DFT results

reaction Ir(MeCp)(chd)* + O* → Ir(MeCp)* + cyclo[CH(O)CHCH2CH2CHCH]* on Ir(211), chd: 1,3-cyclohexadiene by optB88-vdW//rev-vdW-DF2 (remark: the same calculation in rev-vdW-DF2 missed its lab check; a much lower path may exist; only an estimate, as no saddle converged) -> activation barrier from the separately adsorbed reactants 2.72 eV
IrCl(CO)3* + SiH3* → Ir(CO)3* + SiH3Cl* on the Si-terminated IrSi(011) surface (b < a < c) by rev-vdW-DF2 (remark: this method missed its lab check; only an estimate, as no saddle converged; further bonds break past the saddle) -> activation barrier from the separately adsorbed reactants 0.94 eV
*Rh(CH2CHCH2)3 + *H → *Rh(CH2CHCH2)2 + *CH3CHCH2 on Rh(111) by rev-vdW-DF2 (remark: this method missed its lab check; only an estimate, as no saddle converged) -> activation barrier from the separately adsorbed reactants 0.48 eV
*CHCHCHC + *O → *CCHCHC + *OH on Ru(10-11) by RPBE//rev-vdW-DF2 -> activation barrier from the separately adsorbed reactants 1.46 eV
reaction of adsorbed HI with adsorbed O to form adsorbed OH and adsorbed I on molybdenum (111) by RPBE//rev-vdW-DF2 -> activation barrier from the separately adsorbed reactants 0.03 eV
conversion of adsorbed ScCl3 and adsorbed AlCl2 into adsorbed AlCl3 and adsorbed ScCl2 on Al/Sc-terminated Al3Sc(111) by r²SCAN+rVV10//rev-vdW-DF2 (remark: the same calculation in rev-vdW-DF2 missed its lab check; the barrier may be too low, as DFT didn't follow the whole path; the top lies below the separated reactants or products) -> activation barrier from the separately adsorbed reactants 0.59 eV
*Ir(CH2CHCH2)3 + *H → *Ir(CH2CHCH2)2 + *CH3CHCH2 on the mixed Al/Ir-terminated IrAl(110) surface by optB88-vdW//rev-vdW-DF2 (remark: the same calculation in rev-vdW-DF2 missed its lab check; only an estimate, as no saddle converged) -> activation barrier from the separately adsorbed reactants 1.01 eV
the reaction Al(N(CH3)2)3* + TiCpCl3* → Al(N(CH3)2)3Cl* + TiCpCl2* on Al-terminated γ-TiAl(110) by rev-vdW-DF2 (remark: this method missed its lab check; close to its periodic image, so may depend on the cell's size) -> activation barrier from the separately adsorbed reactants 0.57 eV
WCl* + H* -> W* + HCl* on tungsten(110) by rev-vdW-DF2 (remark: this method missed its lab check; only an estimate, as no saddle converged; the top lies below the separated reactants or products) -> activation barrier from the separately adsorbed reactants 2.29 eV
reaction Ni(iPr-amd)2* + H* → Ni(iPr-amd)* + HiPr-amd* on Ni/Si-terminated NiSi(111), HiPr-amd: N,N'-diisopropylacetamidine, iPr-amd: N,N'-diisopropylacetamidinate by rev-vdW-DF2 (remark: this method missed its lab check; the path may rise further; the barrier may be far too high, as the path may not begin at the reactant's lowest pose; only an estimate, as no saddle converged) -> activation barrier from the separately adsorbed reactants 1.90 eV
the reaction Si3H8* + Br* → SiH3SiH2SiH2* + HBr* on Si-terminated tetragonal MoSi2(112) by r²SCAN+rVV10//rev-vdW-DF2 (remark: the same calculation in rev-vdW-DF2 missed its lab check) -> activation barrier from the separately adsorbed reactants 1.30 eV
step in which adsorbed Al(CH3)2 and adsorbed TaF5 react to give adsorbed Al(CH3)2F and adsorbed TaF4 on Al-terminated Al3Ta(110) by RPBE//rev-vdW-DF2 -> activation barrier from the separately adsorbed reactants 0.12 eV
NbI5* + Si* → NbI4* + SiI* on Si-terminated NbSi2(10-12) by rev-vdW-DF2 (remark: this method missed its lab check; only an estimate, as no saddle converged) -> activation barrier from the separately adsorbed reactants 0.60 eV
formation of Co(TMEDA)Cl* and Al(CH3)3Cl* from Co(TMEDA)Cl2* and Al(CH3)3* over Al/Co-terminated CoAl(110), tmeda: tetramethylethylenediamine by r²SCAN+rVV10//rev-vdW-DF2 (remark: the same calculation in rev-vdW-DF2 missed its lab check; the energy of spin polarization is rev-vdW-DF2's; the program warned about an electronic state; may be too high, as its change with spin is borrowed; only an estimate, as no saddle converged; the slab's lower magnetic state isn't used; further bonds break past the saddle) -> activation barrier from the separately adsorbed reactants 1.60 eV
β-Mo2N(001) surface reaction H2O(ad) + Cl(ad) → HCl(ad) + OH(ad) (Mo/N termination) by r²SCAN+rVV10//rev-vdW-DF2 (remark: the same calculation in rev-vdW-DF2 missed its lab check; a lower minimum lies just before the saddle; the top lies below the separated reactants or products) -> activation barrier from the separately adsorbed reactants 1.40 eV